First-principles data

Compound, Symmetry, Case, measured, Theory, Remark, Result
LiFe(CN2)2, "Pnnm, no. 58", -, -, r²SCAN, -, magnetic moment 0.00 μ_B/atom
K3Co2F9, "P-3m1, no. 164", -, -, r²SCAN, -, heat of formation -2.60 eV/atom
S2O3F4, "P1, no. 1", -, -, r2SCAN+D4, -, density 2.36 g/cm³; energy relative to competing phases 65 meV/atom
LiMoN2, R3m, -, -, GGA-PBEsol, -, atomic volume 9.5 Å3/atom
Li2S, "Pnma, no. 62", -, Li2S (Fm-3m): formation enthalpy = -441.4 kJ/mol (298.15 K), r2SCAN+rVV10, -, heat of formation -1.46 eV/atom
AuMo2S4Br, "Pmc21, no. 26", -, -, r2SCAN+rVV10, -, magnetic moment 0.00 μ_B/atom
CsRuO3, "Pbcm, no. 57", -, -, r²SCAN, -, heat of formation -1.14 eV/atom
Lu2SnC, P63/mmc, -, -, r²SCAN, -, C p partial density of states at the Fermi level 0.004 per eV per atom of any kind
Ba2SeBr3, "P-1, no. 2", -, -, rev-vdW-DF2, the crystal is unstable, energy required to release solid Br 1.26 eV per Br atom
AgAsP2S6, Pc, -, -, r²SCAN, -, heat of formation -0.19 eV/atom
CdCo2O4 spinel, -, -, -, r2SCAN+U, -, density 6.71 g/cm³; energy relative to competing phases 0 meV/atom
Y(OH)Se, "P3m1, no. 156", -, -, r2SCAN+rVV10, -, atomic volume 14.7 Å3/atom
CaNi5P3, "Cmcm, no. 63", -, -, r²SCAN, -, atomic volume 13.0 Å3/atom
V5O11, "P-1, no. 2", -, -, r2SCAN+U, -, largest atomic magnetic moment 1.43 μB; magnetisation μ0M 0.17 T; energy of the lowest non-ferromagnetic order relative to the ferromagnetic state 3 meV per magnetic atom
LiCa2Ga, "Fm-3m, no. 225", -, -, r²SCAN, -, heat of formation -0.31 eV/atom
NbNTe, "P4/nmm, no. 129", compare: mixture, -, LDA, -, LDA equilibrium volume 17.75 Å3/atom; energy of formation ΔEf (DFT-LDA) -0.774 eV/atom; LDA max. site moment 0.00 μB
NiMnCl6, R-3, -, -, r2SCAN+rVV10, -, magnetic moment 0.00 μ_B/atom
CrFeNi2, "P42/mmc, no. 131", "double counting: fixed, kelvin: 600", -, "PBEsol+DMFT at 600 K with a fixed double counting, paramagnetic", -, "charge gap of the paramagnetic DMFT solution 0.0 eV; m*/m_band (DMFT) 2.8; linear specific-heat coefficient γ (DMFT, per f.u.) 47.1 mJ/(mol K²); local magnetic moment at long times in dynamical mean-field theory 1.7 μB; instantaneous local moment from dynamical mean-field theory 2.51 μB"
TlScHfS4, Cmc21, -, -, r2SCAN+rVV10, -, magnetic moment 0.00 μ_B/atom
CaYAlO4, "Cmcm, no. 63", -, -, r²SCAN, -, density 4.67 g/cm³; cohesion energy 6.51 eV/atom
inverse Heusler Mn2CoGe, F-43m, -, -, GGA-PBE, -, heat of formation -0.12 eV/atom
KHgCl3, "Pm-3m, no. 221", -, -, HSEsol, -, atomic volume 28.3 Å3/atom
AgGaSiTe4, "I-4, no. 82", -, -, HSE, -, computed minimum direct band gap 0.93 eV
BrF5, "I4, no. 79", -, -, "derived from diffusion Monte Carlo on cohesion (with LDA's fixed nodes, against r2SCAN+rVV10)", -, decrease in cohesive energy E_coh with diffusion Monte Carlo (DMC) 0.29 eV/atom